## tetragonal Au1 Rh2 Y5 [I4/mcm]
DFT-r2SCAN results
formation enthalpy: -0.74 eV/atom

## orthorhombic Ag1 Sr1 Zn1 [Imm2]
DFT-r2SCAN results
reflectance at 450 nm: 71 %
reflectance at 550 nm: 71 %
reflectance at 633 nm: 65 %
reflectance at 650 nm: 64 %

## Sr12Al14O33 [I-4]
DFT-r2SCAN results
occupation n_3p per Al atom: 0.7
centre of gravity of the occupied Al 3p states with respect to the top of the valence band: -4.74 eV
occupation n_2p per O atom: 5.3
centre of gravity of the occupied O 2p states with respect to the top of the valence band: -3.70 eV

## orthorhombic Al2 La1 Pd1 [Cmcm]
DFT-r2SCAN results
imaginary part of the dielectric constant due to interband transitions at 0.5 eV: 41
imaginary part of the dielectric constant due to interband transitions at 0.75 eV: 30
imaginary part of the dielectric constant due to interband transitions at 1 eV: 35
imaginary part of the dielectric constant due to interband transitions at 1.25 eV: 31
imaginary part of the dielectric constant due to interband transitions at 1.5 eV: 24
imaginary part of the dielectric constant due to interband transitions at 2 eV: 21